DFT results

R-3m PtCoO2 (01-12)/F-43m ZnS (110) junction, coincidence cell 3 by r2SCAN+rVV10 → minimum atom–atom distance between film and substrate 2.05 Å, interface dipole (ID) -0.0427 eV
Zr3AlO [Pm-3m] by r2SCAN → ρ 6.02 g/cm^3, energy relative to the most stable decomposition products 156 meV atom⁻¹, cohesive energy per atom 5.97 eV/atom, electronic density of states at the Fermi level N(EF) 1.00 per eV per atom